Calculated properties

formula	symmetry	case	method	remark	result
HfO4Zr	Pc	complex of C substituting for O and Y substituting for Zr, polar orthorhombic phase, Hf and Zr in alternate (001) planes, charge +2, spin 1/2, on the O site with 2 Hf and 2 Zr at a mean 2.19 Å, about C1 symmetry, nucleus: O with 1 Zr at 2.09 Å, 2 Hf at 2.11 to 2.29 Å and 1 Y at 2.35 Å, 2.77 Å from the atom with the most spin	DD-PBE0 on HSE06 geometries	-	isotropic ¹⁷O HFCC -13.4 MHz; ¹⁷O anisotropic HFCC A_aniso (A∥ = A_iso + 2A_aniso) -4.97 MHz; ¹⁷O NQCC -1.34 MHz; integrated spin magnetization in the atom's Voronoi volume 0.034 electrons
gas-phase dissociation Mg(EtCp)F⁺ → Mg(EtCp) + F⁺	-	-	ωB97M-V//ωB97X-D3(BJ)	not checked against measurements	dissociation energy D_0 15.24 eV